With DFT-r2SCAN, we obtain for Ca2MgPd3Sn4 in P-4m2 (remark: metallic, and in good metals electrons carry most of the heat) a bulk over shear modulus of 4.06, a longitudinal sound speed of 3.85 km/s, a transverse sound speed of 1.66 km/s, a mean sound speed of 1.87 km/s, a Debye temperature of 196 K and a minimum lattice thermal conductivity of 0.49 W/(m K).

With r²SCAN+rVV10, we obtain for Au2Sb3 in R-3m (remark: metallic, and in good metals electrons carry most of the heat) a bulk over shear modulus of 2.93, a longitudinal sound speed of 3.24 km/s, a transverse sound speed of 1.57 km/s, a mean sound speed of 1.76 km/s, a Debye temperature of 182 K and a minimum lattice thermal conductivity of 0.43 W/(m K).